Computed values

* La2Pd4AlGe3 (P-4m2): r²SCAN electric field gradient Vzz at La 3.99 ×10²¹ V/m², ηQ(La) 0.86, magnitude of the La quadrupole coupling constant 19.9 MHz, highest ν_NQR(La) 3.92 MHz, electric field gradient Vzz at Al -1.71 ×10²¹ V/m², ηQ(Al) 0.00
* TlMn₂In₂Cl₇ (thallium manganese indium chloride) (#12): r2SCAN+U+rVV10 electric field gradient Vzz at Tl 0.86 ×10²¹ V/m², ηQ(Tl) 0.37, electric field gradient Vzz at Mn -0.98 ×10²¹ V/m², ηQ(Mn) 0.04, magnitude of the Mn quadrupole coupling constant 7.84 MHz, highest ν_NQR(Mn) 2.35 MHz
* SrAg₂Br₄ (strontium silver bromide) (#12): r2SCAN+rVV10 electric field gradient Vzz at Ag 8.66 ×10²¹ V/m², ηQ(Ag) 0.17, electric field gradient Vzz at Sr 2.98 ×10²¹ V/m², ηQ(Sr) 0.59, magnitude of the Sr quadrupole coupling constant 22.0 MHz, highest ν_NQR(Sr) 3.56 MHz
* SrMnGaP (P4/nmm): r2SCAN+rVV10 electric field gradient Vzz at Sr -4.88 ×10²¹ V/m², ηQ(Sr) 0.00, magnitude of the Sr quadrupole coupling constant 36.0 MHz, highest ν_NQR(Sr) 6.00 MHz, electric field gradient Vzz at Mn 1.63 ×10²¹ V/m², ηQ(Mn) 0.00